First-principles data

We ran revTPSS on Zr2PtNiSi4 (Cmc21) (Cmc21 order with 100% unlike pairs) (remark: doubtful: it includes the strain energy of another functional's geometry) and found that its heat of formation is -0.59 eV atom⁻¹.